{"formula": "Y2CF2", "sg": "#164", "xc": "a search for surface states (r²SCAN)", "theoretical energy range of the band gap covered by surface states [eV]": 0.10, "theoretical extension of filled surface states into the gap from the valence band edge [eV]": 0.10, "theoretical in-gap extent of unoccupied surface states below the bulk CBM [eV]": 0.00}
{"formula": "ThNF", "sg": "#166", "xc": "r²SCAN+rVV10", "calculated density [g/cm³]": 9.03, "atomization energy per atom [eV/atom]": 7.07}
{"formula": "MoS2, doped with 10^20.68 cm⁻³ Nb and 10^20.6 cm⁻³ Re, grown at 900 °C with anion share 0.75", "xc": "VASP (PBEsol)", "log₁₀(p/cm⁻³)": 19.91, "log₁₀ solid solubility (cm⁻³)": 21.02, "supersaturation (μ − μ_sat) [eV]": -0.470}
{"formula": "TaNa3Br2F6", "sg": "#2", "xc": "r²SCAN+rVV10", "mean atomic volume [Å³/atom]": 18.6}